First-principles data

1. TiWRuAl (F-43m): PET-OMAD-S (machine-learned potential) (remark: doubtful: the cell is unstable against strain in DFT) second-order elastic constant C11 172.5 GPa, second-order elastic constant C12 224.4 GPa, second-order elastic constant C44 41.50 GPa